## GeBi2Te4, sheet, -1% uniaxial strain in its plane, at right angles to a shortest lattice vector
PBE results
remark: doubtful
ionization potential: 4.60 eV

## Sn$_{5}$MgO$_{6}$ (P4mm), biaxially strained by +1.6% in the (001) plane
MS2 results
hole mass (harmonic mean over directions): 1.584 m_e

## Ga2STe2 (R3m)
PBE+D3(BJ) results
density: 5.993 g/cm³
mean distance to the nearest neighbour: 2.634 Å
lattice constant a: 3.802 Å
lattice constant c: 28.33 Å
mean distance from the Ga site to its first shell of neighbours: 2.675 Å

## Pt$_{6}$GeSi$_{2}$ (P$\bar{6}$2m), -3% [11$\bar{2}$0] uniaxial strain
TPSS results
density of states within about 0.2 eV of the Fermi level: 0.212 states/eV per atom

## ordered Ga$_{0.75}$Al$_{0.25}$N (Cm), Cm configuration, 29% heteroatomic pairs
GFN1-xTB (tight binding) results
volume: 12.8 Å³ per atom

## ScAlO3 (R3c), at 4 GPa
B3LYP results
computed band gap: 6.91 eV

## h-MgO (P6$_{3}$/mmc)
HSE06 results
computed band gap: 4.87 eV
experiment: MgO (rock-salt, Fm-3m): band gap 7.8 eV (approximate)

## ordered Zr$_{0.25}$Ti$_{0.75}$Si (Pm), biaxially strained by +1% in the (100) plane
PBEsol results
lattice constant a: 8.264 Å
lattice constant b: 3.700 Å
lattice constant c: 8.398 Å
density: 4.654 g/cm³
mean distance to the nearest neighbour: 2.509 Å
shortest distance from Si to its first shell of neighbours: 2.404 Å